Computed values

According to TASK on r2SCAN geometries, rutile GeO2 (P42/mnm) containing 1.5×10²¹ cm⁻³ substitutional Ti on Ge sites (4.17% site fraction) (periodically doped with neutral impurities, r2SCAN cell parameters from before doping, excluding SOC) (remark: not checked against measurements) has a mean energy of the second-lowest Ti d level in the conduction band (above the valence band edge) of 6.19 eV, a bottom of the second-lowest Ti d level in the conduction band (above the valence band edge) of 5.82 eV, a top of the second-lowest Ti d level in the conduction band (above the valence band edge) of 6.58 eV, a filling of the second-lowest Ti d level in the conduction band of 0.0 % and a share on Ti of the second-lowest Ti d level in the conduction band of 46 %.